| Compound | Space group | Case | Theory | Remark | Result |
|---|---|---|---|---|---|
| indium cobalt bismuth antimonide In4Co4BiSb3 | No. 215 | +2% [110] uniaxial strain | PBEsol | without LO-TO splitting | ω_max(Γ) 200 1/cm |
| zinc-blende SnGe | - | under an applied pressure of 0.5 GPa | PBEsol | - | average volume per atom 28.3 Å3/atom |